According to DFT-LDA, AlOZr6 (R-3) has an E_form of -0.89 eV atom⁻¹. According to r2SCAN meta-GGA, cubic perovskite BaMoO3 (Pm-3m) has a density of states N(E) averaged over approximately EF ± 0.4 eV of 0.401 states/eV per atom.